First-principles data

r²SCAN+rVV10 predicts that the ligand transfer F* + Sn(acac)2 → acac* + SnF(acac), which hands acac to a top Si atom (originally bonded to 3 N and 1 F) on β-Si3N4(0001) with F and NH coverages of 6.0 and 6.0 nm⁻², respectively (surface unit cell of 1.50 nm²) has a Bader charge of the reacting Si atom at the transition state of 3.23 e, a Bader charge of the reacting F atom at the transition state of -0.81 e and a Bader charge of the reacting Sn atom at the transition state of 1.51 e.
r²SCAN+rVV10 gives the ligand transfer F* + Zn(CH3)2 → CH3* + ZnF(CH3), which hands CH3 to a top Si atom (originally bonded to 3 O and 1 F) on SiO2(101) (α-cristobalite) with 4.9 F nm⁻² (surface unit cell of 1.63 nm²) a Bader charge of the reacting Si atom at the transition state of 3.31 e, a Bader charge of the reacting F atom at the transition state of -0.87 e, a Bader charge of the reacting Zn atom at the transition state of 1.01 e and a Bader charge of the reacting C atom at the transition state of -0.67 e.